First-principles data

AuMn2Zn (space group I-4m2) was studied in MACE-MPA-0 (machine-learned potential) (remark: not the ground state), where its lowest zone-center optical phonon frequency (negative if imaginary) equals 100.9 cm-1.